Simulation summary

Task: estimate the HSE06 ΔSCF on r2SCAN geometries result for an In atom (neighbours O at 2.08, 2.08, 2.15, 2.21 and 2.31 Å; nearest metal In at 3.00 Å) in low-density amorphous InGaZnO₄ (5.24 g/cm³) (sample 6, generated by quenching, no defect introduced) (remark: not checked against measurements; a learned potential made the glass).
Answer: In 3d binding energy relative to the average for indium in the defect-free film 0.11 eV